Computed values

compound & space group & system & theory & remark & energy of substitution [eV] \\
\hline
BaF5ISn2 & Pmma, No. 51 & Cl_{F} defect (site 3 of 3), 1 in 20 & DFT (PBEsol) & - & 2.41 \\
N2W & Fd-3m, No. 227 & P_{N} defect, 1 in 16 & PET-OMat-S (machine-learned potential) & - & 2.06 \\
Sc3As2Te & P63/mmc & Se substituting for Te, 1 in 8 & MS-PBEl & doubtful: it includes the strain energy of another functional's geometry & -0.62 \\
CSb3Zr5 & P63/mcm, No. 193 & Ti_{Zr} defect (17-fold site), 1 in 20 & WC & doubtful: it includes the strain energy of another functional's geometry & 0.71 \\
stannite Cu2GeS4Zn & I-42m, No. 121 & Si_{Ge} defect, 1 in 5 & optB88-vdW & doubtful: it includes the strain energy of another functional's geometry & -0.92 \\
Au2Ba3P4Zn2 & P-3m1, No. 164 & Al_{Zn} defect, 1 in 8 & r2SCAN meta-GGA & - & -0.01 \\
Cd2SSe & Pmm2 & Cl substituting for S (site 2 of 2), 1 in 6 & MACE-MPA-0 (machine-learned potential) & - & -0.12 \\
Ni3Pt5Si8 & Pm, No. 6 & Co_{Ni} defect (site 1 of 3), 1 in 6 & HSE06 hybrid DFT & doubtful: it includes the strain energy of another functional's geometry & 0.31 \\